Simulation summary

Experiment gives unstrained CMn3Zn (cubic, Pm-3m) an ordered moment of 1.6 μB (for Mn, ferromagnetic cubic phase, between 233 K and 380 K). With MS-B86bl, we obtain for cubic CMn3Zn (space group #221) (ε_biax = +2.4% in the (110) plane, all other strains zero) a density of states within about 0.2 eV of the Fermi level of 0.419 states/eV per atom, a spin polarisation near the Fermi level of -14.55 %, a largest spin moment on one atom of 3.374 μB and a mean in-plane stress, positive in tension of 6.274 GPa.